{"compound": "Al₂CuZr₆", "space_group": "P6̄2m", "method": "r²SCAN", "enthalpy of formation [eV per atom]": -0.28}
{"compound": "Ag₆Ga₃Zn₂", "space_group": "R3̄m", "method": "r²SCAN", "average Bader volume of Ag [Å³]": 17.6, "average Bader volume of Zn [Å³]": 14.3, "average Bader volume of Ga [Å³]": 16.1}
{"compound": "C10H14CrN2NaO8", "space_group": "C2/c", "method": "r2SCAN+rVV10", "11 component of the elastic stiffness tensor in Voigt notation [GPa]": 47.9, "12 component of the elastic stiffness tensor in Voigt notation [GPa]": 8.5, "13 component of the elastic stiffness tensor in Voigt notation [GPa]": 15.9, "22 component of the elastic stiffness tensor in Voigt notation [GPa]": 29.1, "23 component of the elastic stiffness tensor in Voigt notation [GPa]": 17.8, "33 component of the elastic stiffness tensor in Voigt notation [GPa]": 43.9}
{"compound": "AgCdCl₆In", "space_group": "P3̄1c", "method": "r2SCAN+rVV10", "enthalpy of formation [eV per atom]": -1.27}
{"compound": "FK₃O₄Te", "space_group": "P4̄3m", "method": "r2SCAN shifted to the HSE06 gap", "long-wavelength limit of the optical refractive index n_∞": 1.55, "electronic dielectric constant": 2.42, "589 nm refractive index": 1.57, "V-number": 41, "direct optical absorption onset E_onset at 1 μm⁻¹ [eV]": 5.10, "calculated offset of the absorption onset above the band gap [eV]": 0.02}
{"compound": "CEu₂I₃LiN₂", "space_group": "Fd3̄m", "method": "r²SCAN", "width of the fully spin-polarized energy window below the VBM [eV]": 2.80, "opposite-spin conduction band edge above the CBM [eV]": 0.54}
{"compound": "Sr3LaBi3", "space_group": "P213", "method": "r2SCAN+rVV10", "modulus of rigidity (G) [GPa]": 23.5, "Young's modulus [GPa]": 58.3, "Poisson's ratio": 0.24, "mass per unit volume [g cm⁻³]": 6.75, "bulk modulus B [GPa]": 37.5, "elastic anisotropy index Aᵁ": 0.29}
{"compound": "C₁₄H₁₀F₂O₄S₂", "space_group": "P1̄", "method": "HSE06", "calculated bandgap [eV]": 3.22}